DFT results

formula; functional; remark; result
BeO(11-20) [P63mc]/CdSe(10-10) [P63mc]; r2SCAN+rVV10 with HSE06 band edges; -; "band offset VBM(BeO) − VBM(CdSe) -2.71 eV; band offset CBM(BeO) − CBM(CdSe) 5.43 eV"
GaS(0001) [P63/mmc]/InS(101) [Pnnm]; r2SCAN+rVV10 with HSE06 band edges; -; "band offset VBM(GaS) − VBM(InS) -0.563 eV; band offset CBM(GaS) − CBM(InS) -0.173 eV"
NaI(100) [Fm-3m]/Ba4Ta2O9(10-12) [P63/m]; r2SCAN+rVV10 with HSE06 band edges; -; "band offset VBM(NaI) − VBM(Ba4Ta2O9) -0.101 eV; band offset CBM(NaI) − CBM(Ba4Ta2O9) -1.23 eV"
CdF2(110) [Fm-3m]/Y2O3(110) [Ia-3]; r2SCAN+rVV10 with HSE06 band edges; -; "band offset VBM(CdF2) − VBM(Y2O3) -2.13 eV; band offset CBM(CdF2) − CBM(Y2O3) -2.59 eV"
RuP2(010) [Pnnm]/MgTi2O5(001) [Cmcm]; r2SCAN+rVV10 with HSE06 band edges; -; "band offset VBM(RuP2) − VBM(MgTi2O5) 1.58 eV; band offset CBM(RuP2) − CBM(MgTi2O5) -1.83 eV"
Li2S(110) [Fm-3m]/Pb2ZrTiO6(110) [I4mm] [perovskite (100)]; r2SCAN+rVV10 with HSE06 band edges; -; band offset VBM(Li2S) − VBM(Pb2ZrTiO6) 0.744 eV
LiF(100) [Fm-3m]/Ba2SnO4(001) [I4/mmm], fit 2; r2SCAN+rVV10 with HSE06 band edges; -; "band offset VBM(LiF) − VBM(Ba2SnO4) -3.75 eV; band offset CBM(LiF) − CBM(Ba2SnO4) 3.68 eV"
SiC2N4(110) [Pn-3m]/AlAs(110) [F-43m]; r2SCAN+rVV10 with HSE06 band edges; -; "band offset VBM(SiC2N4) − VBM(AlAs) -1.70 eV; band offset CBM(SiC2N4) − CBM(AlAs) 1.88 eV"
LiF(100) [Fm-3m]/AgCuS(110) [Cmcm], fit 2; r2SCAN+rVV10 with HSE06 band edges; -; "band offset VBM(LiF) − VBM(AgCuS) -5.95 eV; band offset CBM(LiF) − CBM(AgCuS) 4.77 eV"
CuGaS2(110) [I-42d]/Y3TaO7(100) [C2221]; r2SCAN+rVV10 with HSE06 band edges; -; "band offset VBM(CuGaS2) − VBM(Y3TaO7) 1.56 eV; band offset CBM(CuGaS2) − CBM(Y3TaO7) -1.32 eV"
RbLuO2(10-14) [R-3m]/CuAlS2(110) [I-42d]; r2SCAN+rVV10 with HSE06 band edges; -; "band offset VBM(RbLuO2) − VBM(CuAlS2) -0.426 eV; band offset CBM(RbLuO2) − CBM(CuAlS2) 1.61 eV"
SrCl2(110) [Fm-3m]/ZrO2(110) [Pca21], fit 4; r2SCAN+rVV10 with HSE06 band edges; -; "band offset VBM(SrCl2) − VBM(ZrO2) -0.197 eV; band offset CBM(SrCl2) − CBM(ZrO2) 0.950 eV"
GaSe(0001) [P-6m2]/La2O3(0001) [P-3m1]; r2SCAN+rVV10 with HSE06 band edges; -; "band offset VBM(GaSe) − VBM(La2O3) 0.697 eV; band offset CBM(GaSe) − CBM(La2O3) -2.80 eV"
Aea2 Si2CN4(100) on Fd-3m ZnAl2S4(100); r2SCAN+rVV10 with HSE06 band edges; -; "band offset VBM(Si2CN4) − VBM(ZnAl2S4) -0.205 eV; band offset CBM(Si2CN4) − CBM(ZnAl2S4) 2.15 eV"
Fm-3m MgO(100) on P-4m2 AlInP2(100) [zincblende (110)], fit 2; r2SCAN+rVV10 with HSE06 band edges; -; "band offset VBM(MgO) − VBM(AlInP2) -1.86 eV; band offset CBM(MgO) − CBM(AlInP2) 2.65 eV"
KMgF3(100) [Pm-3m]/CsF(100) [Fm-3m]; r2SCAN+rVV10 with HSE06 band edges; -; "band offset VBM(KMgF3) − VBM(CsF) -0.633 eV; band offset CBM(KMgF3) − CBM(CsF) 1.82 eV"
NaF(100) [Fm-3m]/K2PdCl4(111) [P4/mmm], fit 2; r2SCAN+rVV10 with HSE06 band edges; -; "band offset VBM(NaF) − VBM(K2PdCl4) -2.01 eV; band offset CBM(NaF) − CBM(K2PdCl4) 3.78 eV"
SrO(100) [Fm-3m]/Al2O3(100) [C2/m]; r2SCAN+rVV10 with HSE06 band edges; -; "band offset VBM(SrO) − VBM(Al2O3) 1.10 eV; band offset CBM(SrO) − CBM(Al2O3) -0.762 eV"
NaBiO3(0001) [R-3]/WSe2(0001) [P63/mmc]; r2SCAN+rVV10 with HSE06 band edges; -; "band offset VBM(NaBiO3) − VBM(WSe2) -2.44 eV; band offset CBM(NaBiO3) − CBM(WSe2) -1.22 eV"
Pr2O2Se(01-11) [P-3m1]/CdTe(110) [F-43m]; r2SCAN+rVV10 with HSE06 band edges; 4f levels left out; "band offset VBM(Pr2O2Se) − VBM(CdTe) -0.597 eV; band offset CBM(Pr2O2Se) − CBM(CdTe) 1.11 eV"
P4/nmm PbClF(001) on Fd-3m Ge(100); r2SCAN+rVV10 with HSE06 band edges; -; "band offset VBM(PbClF) − VBM(Ge) -2.83 eV; band offset CBM(PbClF) − CBM(Ge) 0.787 eV"
F-43m BeTe(110) on P-3m1 CaMg2As2(10-11); r2SCAN+rVV10 with HSE06 band edges; -; "band offset VBM(BeTe) − VBM(CaMg2As2) -1.13 eV; band offset CBM(BeTe) − CBM(CaMg2As2) -0.593 eV"
R-3c AlF3(0001) on R-3 Y6WO12(10-11); r2SCAN+rVV10 with HSE06 band edges; -; "band offset VBM(AlF3) − VBM(Y6WO12) -3.61 eV; band offset CBM(AlF3) − CBM(Y6WO12) 2.72 eV"
BeTe(110) [F-43m]/Th3N4(0001) [R-3m]; r2SCAN+rVV10 with HSE06 band edges; -; "band offset VBM(BeTe) − VBM(Th3N4) 0.751 eV; band offset CBM(BeTe) − CBM(Th3N4) 0.900 eV"
LaOBr(001) [P4/nmm]/NaBr(100) [Fm-3m], fit 2; r2SCAN+rVV10 with HSE06 band edges; -; "band offset VBM(LaOBr) − VBM(NaBr) -0.850 eV; band offset CBM(LaOBr) − CBM(NaBr) -1.16 eV"
CaF2(111) [Fm-3m]/LaNbO4(110) [C2/c], fit 2; r2SCAN+rVV10 with HSE06 band edges; -; "band offset VBM(CaF2) − VBM(LaNbO4) -3.04 eV; band offset CBM(CaF2) − CBM(LaNbO4) 1.19 eV"
Pnma CaSnO3(100) on R-3c LaAlO3(10-14); r2SCAN+rVV10 with HSE06 band edges; -; "band offset VBM(CaSnO3) − VBM(LaAlO3) -0.693 eV; band offset CBM(CaSnO3) − CBM(LaAlO3) -1.73 eV"